compound & space group & case & functional & calculated smallest direct gap [eV] \\
\hline
MgAg$_{2}$GeS$_{4}$(100) slab & I$\bar{4}$ & 11.3 Å thick film & HSE06 & 2.525 \\
ScCuO$_{2}$ & - & slab cut parallel to the (11$\bar{2}$0) plane, ≈10 Å thick, Sc → Y substitution at the outermost Sc sites & HSEsol & 3.028 \\
ordered In$_{0.5}$Al$_{0.5}$As(11$\bar{2}$0) slab & P3m1 & 12.4 Å thick film & LDA & 1.052 \\
ordered Mg$_{0.75}$Zn$_{0.25}$O & P4/nmm & - & HSE06 & 5.320 \\